DFT results

Within rev-vdW-DF2, Mo2S3Se (P21/m) (-2.4% biaxial strain in the (001) plane) is found to have an energy relative to the unstrained cell of 18.43 meV/atom and a mean in-plane stress, positive in tension of -6.680 GPa. GeSi3C3Sn (Pmm2) (+1.5% uniaxial strain along [100]) was studied in PET-MAD-S 1.6 (machine-learned potential), where its energy relative to the unstrained cell equals 2.631 meV/atom and its uniaxial stress, positive in tension equals 3.962 GPa. trigonal Sn₃S₅Se (No. 156) ((0001)-plane biaxial strain: -2.25%) was studied in PET-OMAD-S+D3(BJ) (machine-learned potential), where its energy relative to the unstrained cell equals 10.08 meV/atom and its mean in-plane stress, positive in tension equals -3.484 GPa. rhombohedral Hf₄WC₅ (No. 166) (under uniaxial strain of +2.4% in the [0001] direction, other dimensions fixed) was studied in PET-MAD-S 1.6 (machine-learned potential), where its energy relative to the unstrained cell equals 8.849 meV/atom and its uniaxial stress, positive in tension equals 9.819 GPa.